At the r2SCAN level, ordered SrSnV$_2$W$_{0.5}$Mo$_{0.5}$O$_{11}$ [P1] shows an electronic permittivity by r2SCAN of 3.92. At the r2SCAN level, GeSi$_2$O$_6$ [P3$_2$] shows an electronic permittivity by r2SCAN of 2.55. Experiment gives As2S3 (P21/c) an electronic permittivity of 7.5. According to r2SCAN, As$_2$S$_3$ [Pna2$_1$] has an electronic permittivity by r2SCAN of 6.23. At the r2SCAN level, LiAl$_2$PS$_2$ [Pnnm] shows an electronic permittivity by r2SCAN of 4.85.